Within LAK on r2SCAN geometries, an O atom (bonded to 3 In and 1 Zn; 3.82 Å from the defect) at an O vacancy (charge 0; the missing O was bonded to 3 In; nearest metals In at 1.5 Å, In at 2.2 Å, In at 2.6 Å, In at 3.5 Å and Zn at 3.5 Å) in amorphous In-Ga-Zn oxide (In:Ga:Zn = 5:1:6) (remark: such values missed their lab check; a learned potential made the glass; includes a lasting rearrangement of the glass) is found to have a nuclear quadrupole coupling constant C_Q of ¹⁷O of 2.98 MHz.
Within LAK on r2SCAN geometries, an O atom (bonded to 2 In and 1 Zn at 2.00 to 2.12 Å) in amorphous In-Ga-Zn-O (In:Ga:Zn = 3:1:1) (defect-free, quenched sample 7) (remark: such values missed their lab check; a learned potential made the glass) is found to have a nuclear quadrupole coupling constant C_Q of ¹⁷O of 5.04 MHz.
Within LAK on r2SCAN geometries, an O atom (bonded to 3 In and 1 Zn; 3.00 Å from the defect) at an O vacancy holding two H (charge 0; as two H on metals; the missing O was bonded to 1 In and 3 Zn; nearest metals Zn at 1.8 Å, In at 1.8 Å, Zn at 2.2 Å, Zn at 2.7 Å and In at 3.2 Å) in amorphous In-Zn oxide (In:Zn = 1:2) (remark: such values missed their lab check; a learned potential made the glass) is found to have a nuclear quadrupole coupling constant C_Q of ¹⁷O of 1.83 MHz.
Within r²SCAN, an O atom (bonded to 2 In and 1 Zn; to 3 In and 1 Zn without the defect; 2.62 Å from the defect) at interstitial H (charge -1; as a hydroxyl; nearest metals In at 2.4 Å, In at 2.6 Å, Zn at 2.7 Å, Zn at 2.7 Å and In at 2.8 Å) in amorphous ternary oxide containing indium and zinc in a mole ratio of 2 to 1 (remark: such values missed their lab check; a learned potential made the glass; it may ionize in a larger cell; metals trap two of the electrons, and in HSE06 such forms are almost never as stable as charge +1) is found to have a nuclear quadrupole coupling constant C_Q of ¹⁷O of 4.40 MHz and a ηQ of 0.57.